Computed values

Within HSE06-D3(BJ), the band of the O-H stretch of weakly hydrogen-bonded OH bonded to Si (the higher in wavenumber of 2 such; 2 modes per cell) at the reacting site before the step O-H* + SiMe3(NMe2) → O-SiMe3* + HNMe2 on α-cristobalite SiO₂(101) surface with 4.9 single silanol groups per nm² (simulation cell of 1.6 nm²) (remark: not checked against measurements) is found to have a per-cell infrared absorption intensity for light polarized normal to the surface of 11 km/mol.